DFT results

PBE0-D3(BJ)//ωB97X-D3(BJ) predicts that the gas-phase oxidative addition Pt(CH2CHCH2)2 + HCl → PtH(CH2CHCH2)2Cl (remark: the same calculation in ωB97M-V missed its lab check on transition metals' reaction enthalpies; a species has a lower, rearranged form) has a reaction enthalpy at 298 K of 13.0 kJ/mol.
PBEsol on rescaled r2SCAN geometries predicts that a free-standing 0.58 nm diameter [100] nanowire of PtAl2 in Fm-3m (9 atoms per repeat, as Al6Pt3) (remark: this method missed its lab check on elements' work functions; counted from a Fermi level inside its gap) has a work function of 4.31 eV.
PBEsol predicts that the band of the symmetric C-H stretch of CH3 bonded to Si (one mode per cell) at the reacting site before the step F* + SiMe3* → SiMe3F (earlier: SiMe3F dissociates at its bond to F) on bare (110)-oriented Mo (1.1 nm² per periodic cell) (remark: not checked against measurements) has an infrared intensity (per cell, field normal to the surface) of 6.4 km/mol.
PBEsol gives Ti_Al at the Σ7 (321)[-111] STGB in CsCl-type NiAl (1.09 solute atoms/nm²) (remark: not checked against measurements) a segregation energy from the same sort of site in bulk NiAl (negative if bound) (most stable site) of -0.28 eV.
HSE06 on r2SCAN+rVV10 geometries gives polar orthorhombic HfO2 (space group 29) with cation-site In at 6.25% and compensating O vacancies on 1.56% of the O sublattice ((001) film, biaxial strain ε = +2%, one Hf30In2O63 quasirandom cell, lowest-lying unconstrained +P to −P path found, 32 f.u.) a computed band gap (at the transition state) of 4.85 eV.
rev-vdW-DF2 predicts that ring opening of adsorbed cyclo[C(O)CCHCHCCCH2CH2] to CHCHCC(O)CH2CH2CC* on Ir(100) (remark: this method missed its lab check) has an activation barrier from the adsorbed reactant of 0.89 eV.
rev-vdW-DF2 on r2SCAN+rVV10 geometries predicts that the reaction Si-C + HBr → Si-Br + H-C of one molecule with one Si-C bond in organosilicate glass (SiCOH) with 25% of its bridges as Si-CH2-Si (Si32C16O48H32 model) (single typical site: bond length 1.84 Å, Si under attack with 3 O and 1 C neighbors, departing C with 2 H and 2 Si neighbors and angles to the bond of 110°, 110° and 110°) (remark: barely checked against measurements; the glass is a bond-switching model; probably about 0.2 eV too low, to judge by coupled cluster on molecules) has a transition-state energy (relative to the free gas and the empty glass) of 1.64 eV and an activation barrier (from the molecule's lowest state beside the bond) of 2.17 eV.
r²SCAN gives the Li_Ga–Si_Ga complex in β-Ga2O3 in C2/m (q = -1, 4-fold and 6-fold coordinated Ga sites, host Ga–O bond lengths 1.84–1.87 Å and 1.94–2.07 Å, respectively) a Bader charge of O (one atom 2.8 Å from the defect's centre) of -1.50 e, a Bader charge of O (one atom 3.0 Å from the defect's centre) of -1.51 e, a Bader charge of O (one atom 3.1 Å from the defect's centre) of -1.31 e, a Bader charge of O (one atom 3.3 Å from the defect's centre) of -1.31 e, a Bader charge of O (one atom 3.7 Å from the defect's centre) of -1.31 e and a Bader charge of Ga (one atom 4.0 Å from the defect's centre, the lower in value of 2 sorts there) of 1.91 e.